We ran optB88-vdW//rev-vdW-DF2 on CH₃OH* → CH₃O* + H* on Ru(0001) precovered with 0.6 cymene nm⁻² (1.59 nm² cell, cymene: p-cymene) (remark: not checked against measurements) and found that its ΔE of reaction with adsorbates at infinite separation is -0.58 eV.
When aqueous [TeOF4]²⁻ (square pyramidal, singlet) is calculated with ωB97M-V/SMD//B3LYP-D4 with no outer waters, the orbital energy of the HOMO is -9.561 eV, the energy of the lowest unoccupied molecular orbital (which may be diffuse) is 0.877 eV, the gas-to-solution transfer energy (continuum solvent model) is -870.8 kJ mol⁻¹ and the dipole moment about the center of mass is 6.03 D.
When cleavage of the SiH₂-Si back bond (the Si-Si bond) by water with NH₃ as helper on an edge of a ten-atom Si cluster capped with H, representing a Si(100) face, in aqueous solution (reactants plus 3 explicit H2O, etchant conc. 1 M, direct non-adduct route) is calculated with LC-ωPBE-D3(BJ)/SMD//B3LYP-D4 (remark: this method missed its lab check), the ΔG of the reactant complex vs. separated reactants (25 °C) is 25.2 kJ mol⁻¹, the Gibbs energy change ΔG at 25 °C on going from the separate reactants to the first transition state (in which Si–O forms, Si–Si breaks and H is transferred) is 78.5 kJ mol⁻¹, the ΔG of the intermediate vs. separated reactants (bond broken, new group bound to the center, 25 °C) is 75.3 kJ mol⁻¹, the free energy of the hydrogen-transfer transition state TS2 with respect to the isolated reactants at 25 °C is 80.4 kJ mol⁻¹ and the Gibbs free energy of the product complex relative to the separated reactants at 25 °C is -13.5 kJ mol⁻¹.
We ran HSE06 on a substitutional Y impurity at the Hf site complexed with a substitutional Si impurity at the Hf site in o-HfO₂ (space group No. 29) (charge-state-specific ground-state geometry) (remark: not checked against measurements) and found that its relaxation volume at charge -1, Fermi level at the top of the valence band is 9.3 Å^3, its Ω_rel for q = -1 with E_F at the conduction-band minimum is 7.9 Å^3, its gradient of formation energy against tensile biaxial strain, (001) plane, charge -1, p-type limit (E_F at VBM) is -225 meV/% and its strain derivative of the defect formation energy under uniaxial tension along [100], charge state -1, Fermi level at the VBM is -90 meV/%.
When Cd on Ga's site next to Fe on Ga's site in wurtzite GaN (space group P63mc) (charge 0, spin 2, about C1 symmetry, nucleus: Fe with 4 N at 1.85 to 1.96 Å, part of the defect and with the most spin) is calculated with HSE06 (remark: transition-metal guests' couplings missed their lab check; the orbital term is left out, and may be large), the ⁵⁷Fe principal HFCC (least of the three by magnitude) is -11.3 MHz, the principal value of A(⁵⁷Fe) with the middle absolute value is -15.5 MHz, the largest-magnitude principal component of A(⁵⁷Fe) is -17.4 MHz and the core polarisation contribution to the ⁵⁷Fe Fermi contact coupling is -31.3 MHz.
When an In atom (bonded to 5 O and 1 H; to 5 O without the defect; 2.26 Å from the defect) at interstitial H (charge -1; as H on metal; nearest metals Zn at 1.6 Å, In at 2.3 Å, In at 2.6 Å, Zn at 3.7 Å and Ga at 3.7 Å) in amorphous In-Ga-Zn oxide (In:Ga:Zn = 3:1:1) is calculated with LAK on r²SCAN geometries (remark: such values missed their lab check, which had only other elements; a learned potential made the glass; usually not the lowest form at this charge; includes a lasting rearrangement of the glass), the nuclear quadrupole interaction constant C_Q(¹¹⁵In) is -300 MHz.
We ran rev-vdW-DF2 on Si₂H₆ on Si-terminated CoSi₂(111) with 3.4 acac nm⁻² preadsorbed (1.49 nm² cell, acac: acetylacetonate) (remark: this method missed its lab check on clean surfaces; the layer has a lower arrangement that the search missed) and found that its adsorption energy, with more negative values meaning stronger binding is -0.27 eV.
When a substitutional C impurity at the Si site in β-Si₃N₄ (spin-polarized, total moment 1 μB at charge state -1 and 0 μB at charge state -2) is calculated with DD-r²SCAN (remark: one charge is never the lowest (negative U); such values missed their lab check), the 0 K emission peak width (FWHM) for capture of a VBM hole by the -2 charge state is 0.88 eV.
We ran HSE06 on r²SCAN geometries on a Ga atom (bonded to 4 O at 1.83 to 1.89 Å) (the 3rd highest in coupling of 3 such) in amorphous Ga-Zn-O with Ga:Zn = 1:1 (non-defective cell, melt-quench realization 7) (remark: such values missed their lab check; a learned potential made the glass) and found that its ⁷¹Ga C_Q is 15.2 MHz.
We ran HSE06 on the H interstitial in MgZnSe₂ (space group No. 115) (ordered alloy) (remark: a lower state may be missing; the host's gap may be too narrow) and found that its (-1/+1) thermodynamic transition level above the valence band edge is 1.85 eV and its (-1/+1) thermodynamic transition level below the conduction band edge is 1.09 eV.
We ran rev-vdW-DF2 on a single Ru adatom on monolayer 1T-HfSe2 (remark: the same calculation in r2SCAN+rVV10 missed its lab check on barriers; assumes that the spin changes freely along the path) and found that its lowest hopping diffusion barrier is 0.569 eV.
We ran HSE06 ΔSCF on r²SCAN+rVV10 geometries on an O atom (in C10H10LaO3; bonded to 2 O) of the adsorbed product of the step O-La(C5H5)2* + O3 → O-La(C5H5)(C5H5O3)* (earlier: LaCp3 binds at O-H and loses Cp as CpH) on α-cristobalite SiO2(101) with 4.9 single silanols per nm² (coverage 0.61 per nm²) (remark: its lab check passed, but had no case like this; the product may have lower forms; less sure, as electrons probably drifted into a level that the hole pulls down) and found that its O 1s binding energy (referenced to the vacuum level of the adsorbate-free surface, calibrated to one measured line) is 539.68 eV and its O 1s BE shift from the substrate signal is 1.73 eV.